Calculations on Mg_W in 2H-tungsten disulphide in P63/mmc with r2SCAN+rVV10 (remark: the spin is unsure) yield a unpaired electrons (charge 0) of 2 and a local moment on the Mg atom (charge 0, in its PAW sphere) of 0.00 μB.
Calculations on the reaction N (adatom) + P (top layer) → N (top layer) + P (adatom) (an adatom's exchange into the top layer) on clean InP (110) facet (1.47 nm² cell) with r2SCAN+rVV10 (remark: not checked against measurements; its electronic state is in doubt) yield an activation barrier (from an intermediate) of 2.11 eV and a reverse barrier (from an intermediate) of 1.94 eV.
Calculations on an O atom (bonded to 1 In, 1 Ga and 1 Zn; 3.00 Å from the defect) at an O vacancy holding one H (charge -1; as H on metal; the missing O was bonded to 1 In, 1 Ga and 2 Zn; nearest metals Zn at 1.9 Å, Zn at 1.9 Å, In at 2.5 Å, Ga at 2.9 Å and In at 3.4 Å) in amorphous In-Ga-Zn-O (In:Ga:Zn = 1:1:2) with HSE06 on r2SCAN geometries (remark: such values missed their lab check; a learned potential made the glass; it may ionize in a larger cell; metals trap two of the electrons, and in HSE06 such forms are almost never as stable as charge +1; includes a lasting rearrangement of the glass) yield a quadrupole coupling C_Q of ¹⁷O of 4.14 MHz.
Calculations on perovskite SrTiO3:Sc,Ta (1 Sc_Ti + 1 Ta_Ti per 4 f.u.) (lowest arrangement found, stress-free, space group P1, pseudocubic axes a ≤ b ≤ c, single domain at 0 K and fixed strain) with DFT (LDA) (remark: the same calculation in r2SCAN+rVV10 missed its lab check; a very soft mode makes the permittivity uncertain along one axis; functionals disagree over twofold along one direction; functionals disagree on how polar it is; the cell is polar, so this may be a frozen ferroelectric's response; omits the quantum motion that keeps real SrTiO3 non-polar) yield a lowest principal static permittivity of 64.7, a middle principal static permittivity of 212 and a highest principal static permittivity of 311.
Calculations on one He atom on free-standing pristine monolayer InSe with transition-state theory on rev-vdW-DF2 on r2SCAN+rVV10 geometries (remark: not checked against measurements; rough, by a factor of ten or more; no tunnelling) yield a log10 of the rate of crossing the barrier through the sheet in s⁻¹ (per opening, from the gas at 1 bar, 25 °C) of -16.8 and a log10 of the rate of crossing the barrier through the sheet in s⁻¹ (per opening, from the gas at 1 bar, 400 °C) of -3.6.
With LDA + Kubo-Greenwood on PBEsol geometries, we obtain for Al randomly substituted for Ir in iridium (Ir) in Fm-3m (2.9 per 100 lattice sites, atoms at rest, averaged over directions) (remark: not checked against measurements; spin-orbit coupling, which is left out, would probably raise it) a residual resistivity of 11.1 μΩ cm and a residual resistivity per defect concentration of 3.8 μΩ cm per % of sites.
Calculations on N_i in zinc-blende boron phosphide in F-43m (charge +1, no free-carrier scattering, 1e20 defects/cm³) with HSE06 (partly with r2SCAN force constants) + T-matrix and Boltzmann transport (remark: the same calculation in r2SCAN missed its lab check on dopants that give free carriers; from a small supercell, whose images affect the defect strongly) yield a reduction of the lattice thermal conductivity at 300 K of 63 % and an added thermal resistivity at 300 K of 3.1 m K/kW.
With DFT-PBEsol, we obtain for the band of the Mo-C stretch of C bonded to Mo and O (the higher in wavenumber of 2 such; one mode per cell) at the reacting site after the step Mo(CO)6 → Mo(CO)5* + CO on (0001)-oriented β-Si3N4 with 6.0 NH2 and 6.0 NH surface species per nm² (1.5 nm² cell) (remark: not checked against measurements; the product may have lower forms) an infrared intensity (per cell, field normal to the surface) of 0.1 km/mol.
With r2SCAN ΔSCF on r2SCAN+rVV10 geometries, we obtain for a surface O atom (bonded to 3 Mo, and to Al of the adsorbate; 0.2 Å above the adsorbate-free surface's top heavy atom) beside intact adsorbed AlMe2Cl on p(2×1)-O/Mo(110) (0.5 ML, threefold hollow) (coverage 0.89 per nm²) (remark: its lab check passed, but had no case like this; at best metastable, as a reacted form is lower) a core-level O 1s binding energy (from the Fermi level, calibrated to one measured line) of 530.97 eV.
Calculations on the initial uptake of HfCl4 after the inhibitor acetylacetone (enol) (100 Pa; a layer with a one-molecule gap in each cell wherever it stays) on clean C54-type TiSi2(001) in comparison with amorphous SiO2 at a surface OH concentration of 4.1 per nm² (precursor at 10 Pa) with transition-state theory on r2SCAN+rVV10 (no better than guessing on published processes) (remark: this method missed its lab check on sticking probabilities; first steps on ideal surfaces, not a film's selectivity; one patch of a glass that a learned potential made; the slab has a lower form; this approach missed its lab check on selectivity; uptake on TiSi2(001) may be too high) yield a log10 of the uptake rate on TiSi2(001) over that on SiO2 (150 °C) of 0.0, a log10 of the uptake rate on TiSi2(001) over that on SiO2 (250 °C) of 0.0 and a log10 of the uptake rate on TiSi2(001) over that on SiO2 (350 °C) of 0.0.
Calculations on pristine monolayer hexagonal BN (h-BN), free-standing, with a single gold atom on it (where it lands, in a periodic sheet of 72 atoms) with HSE06+rVV10 on r2SCAN+rVV10 geometries yield a highest filled level relative to the vacuum (on the atom's side) of -5.37 eV and a lowest empty level relative to the vacuum (on the atom's side) of -3.53 eV.
With DD-RSH-CAM, we obtain for Ga_Zr in zirconium dioxide (ZrO2) in P42/nmc a distance from the Ga atom to its nearest neighbour, O (charge +1) of 1.86 Å, a displacement of the Ga atom from the lattice site (charge +1) of 0.47 Å, a distance from the Ga atom to its nearest neighbour, O (charge -1) of 1.90 Å, a displacement of the Ga atom from the lattice site (charge -1) of 0.00 Å, a distance from the Ga atom to its nearest neighbour, O (charge -3) of 2.41 Å and a displacement of the Ga atom from the lattice site (charge -3) of 0.00 Å.
With harmonic transition-state theory on r2SCAN+rVV10//rev-vdW-DF2, we obtain for the reaction CH3C(CH2)CH3* → CH3C(CH2)CH2* + H* on Al-terminated θ-CuAl2(001) (remark: the same calculation in rev-vdW-DF2 missed its lab check on barriers) a log10 of the forward rate constant in s⁻¹ (200 °C) of 1.2, a log10 of the forward rate constant in s⁻¹ (300 °C) of 3.4, a log10 of the forward rate constant in s⁻¹ (400 °C) of 5.0, a log10 of the backward rate constant in s⁻¹ (300 °C, per site at unit coverages) of 5.2 and a log10 of the reaction probability per collision from the gas (300 °C) of -4.2.
With ωB97M-V//ωB97X-D3(BJ), we obtain for CF3CH2⁻(g) → CF3CH(g) + H⁻(g) (parent molecule: 2,2,2-trifluoroethyl radical) (remark: not checked against measurements) a dissociation energy at 0 K of 5.52 eV.
With transition-state theory on r2SCAN+rVV10, we obtain for the reaction O-H* + RuCp2 → O-Ru(C5H5)* + CpH (first ligand exchange) on hydroxylated α-Al2O3(0001), with 15.3 bridging OH per nm² (1.37 nm² cell) (remark: this method missed its lab check on barriers; a lower path may exist) a log10 of the rate constant of crossing the barrier in s⁻¹ (from the adsorbed state, 100 °C) of -33.5, a log10 of the rate constant of crossing the barrier in s⁻¹ (from the adsorbed state, 200 °C) of -23.7, a log10 of the rate constant of crossing the barrier in s⁻¹ (from the adsorbed state, 300 °C) of -17.3 and a log10 of the rate constant of crossing the barrier in s⁻¹ (from the adsorbed state, 400 °C) of -12.8.
With DFT-r2SCAN, we obtain for an O atom (bonded to 4 In; 2.96 Å from the defect) at interstitial H (charge +1; as a hydroxyl; nearest metals In at 2.4 Å, In at 2.4 Å, In at 2.8 Å, In at 2.9 Å and In at 3.3 Å) in amorphous In2O3 (remark: such values missed their lab check; a learned potential made the glass) a quadrupole coupling C_Q of ¹⁷O of 4.36 MHz and a field-gradient asymmetry η of 0.22.
With r2SCAN on r2SCAN+rVV10 geometries, we obtain for a C atom (in C4F6; bonded to 2 F and C, and to C of the surface) of reacted hexafluorobutadiene (turned into C5H3F6 (with CH3 from the slab, on Si)) on (101) face of alpha-cristobalite (SiO2) bearing 4.9 silicon-bonded CH3 groups per square nanometer (coverage 0.61 per nm²) (remark: other products may be lower) a Bader charge of C (ground state) of 1.11 e, a Bader charge of C (with the core hole, counting its charge) of 0.18 e and an adsorbate's gain of Bader electrons with the core hole (which overstates the charge transfer) of 0.62.
With DFT-PBEsol, we obtain for rutile-phase TiO2 containing 1 Be and 1 W in place of Ti atoms per 8 formula units (lowest arrangement found, stress-free, space group P1, the ideal rutile cell's axes a ≤ b, single domain at 0 K and fixed strain) (remark: the same calculation in r2SCAN+rVV10 missed its lab check; the rutile cell is partly reconstructed; the cell is polar, so this may be a frozen ferroelectric's response; undoped rutile TiO2 comes out much too soft) a mean static permittivity of 61.5, a static permittivity along a of 63.8, a static permittivity along b of 72.8 and a static permittivity along c of 48.0.
With RPBE, we obtain for H interstitial migration in WC-type tantalum mononitride (path: the lowest for long-range travel along one line) (remark: a doubtful electronic state; not checked against measurements) a migration barrier of 1.65 eV, a migration volume (positive if pressure raises the barrier) of -0.2 Å³, a slope of the migration barrier with tensile biaxial strain in the (001) plane of 88 meV/%, a slope of the migration barrier with tensile strain under uniaxial stress along [100] (minimum over orientations) of -2 meV/% and a slope of the migration barrier with tensile strain under uniaxial stress along [100] (maximum over orientations) of 48 meV/%.
With CCSD(T)//ωB97X-D3(BJ), we obtain for the gas-phase silylation reaction Al(C2H5)3 + SiH4 → Al(C2H5)2(SiH3) + C2H6 (remark: not checked against measurements) a reaction enthalpy at 298 K of -13.0 kJ/mol.
With DFT-PBEsol, we obtain for Sn_Mo in molybdenum disilicide (MoSi2) in I4/mmm (remark: not checked against measurements; may not be converged with the cell's size) a formation energy relative to that of Sn's most stable site (extreme Mo-rich limit, where a native defect costs no energy) of 7.64 eV, a formation energy relative to that of Sn's most stable site (extreme Si-rich limit, where a native defect costs no energy) of 0.00 eV and a formation energy relative to that of Sn's most stable site (chemical potentials midway between their two extremes) of 3.32 eV.
With PBE0-D3(BJ), we obtain for the gas-phase reaction TaF4(OiPr) → TaF3(OiPr) + F a bond dissociation enthalpy at 298 K of 570.9 kJ/mol and a reaction entropy at 298 K and 1 bar of 139 J/(mol K).
Calculations on the fcc Cu(111) / ~10 Å melt-quenched W2C / fcc Cu(111) junction (mean of 3 small samples, listed from the bottom up, close-packed rows parallel, the two leads twinned) with r2SCAN + Landauer transport (remark: this method missed its lab check on sharp joins of pure metals; a learned potential made the glass) yield a specific resistance of 2.40 fΩ m².
Calculations on a Zn atom (bonded to 4 O; 2.67 Å from the defect) at an O vacancy holding two H (charge +2; as one H on metal and a hydroxyl; the missing O was bonded to 1 In, 1 Ga and 2 Zn; nearest metals Zn at 1.8 Å, Zn at 2.0 Å, Ga at 2.2 Å, In at 2.9 Å and Zn at 3.3 Å) in amorphous In-Ga-Zn-O (In:Ga:Zn = 2:1:2) with DFT-r2SCAN (remark: such values missed their lab check; a learned potential made the glass) yield a quadrupole coupling C_Q of ⁶⁷Zn of -22.0 MHz and a field-gradient asymmetry η of 0.85.